Computed values

copper-containing [1-10] symmetric tilt boundary Σ11(332) in bcc molybdenum, 1.07 solute atoms per nm²
functional: RPBE
remark: the same calculation in r2SCAN missed its lab check
segregation energy from its most stable site in bulk Mo (negative if bound) (most stable site): -0.89 eV